First-principles data

| Formula | Symmetry | Case | Theory | Result |
|---|---|---|---|---|
| Zn2Pt3O8 | R-3m, No. 166 | - | DFT-r2SCAN | formation energy -0.85 eV/atom |
| Sc2HfSe4 | Cmmm, No. 65 | wavelength: 633, thickness: 200 | DFT-PBEsol | least plasma energy over polarisations 3.76 eV; reflectance at 633 nm 26 %; plasmonic quality −ε1/ε2 at 633 nm 0.00; lightness L* 62; redness a* -4; yellowness b* -4 |
| Na2Ag3Sb5Te10 | C2/m | temperature: 600 | self-consistent phonons (a learned potential corrected by r2SCAN, on DFT's structure as the potential relaxed it when warm) | lowest static frequency in the superlattice at 600 K by SCPH in a potential corrected to r2SCAN -22 cm⁻¹; static frequency of the softest mode that doubles the cell at 600 K by SCPH in a potential corrected to r2SCAN -22 cm⁻¹; static frequency of the lowest optical mode at Γ at 600 K by SCPH in a potential corrected to r2SCAN -9 cm⁻¹; anharmonicity σ at 600 K by SCPH in a potential corrected to r2SCAN 0.57; anharmonicity σ, without zero-point motion, at 600 K by SCPH in a potential corrected to r2SCAN 0.56 |
| ordered In0.5Al0.5Cl3 | C2, No. 5 | - | r2SCAN+rVV10 | highest vibration at Γ, without the longitudinal shift 375 cm⁻¹; strongest Raman line between 120 and 400 cm⁻¹ 294 cm⁻¹; scattering efficiency of the strongest Raman line between 120 and 400 cm⁻¹ 133.2 10⁻⁹ per cm and steradian; scattering efficiency of all the Raman lines between 120 and 400 cm⁻¹, longitudinal ones aside 340.8 10⁻⁹ per cm and steradian; share of the strongest Raman line between 120 and 400 cm⁻¹ in the spectrum's area 37 % |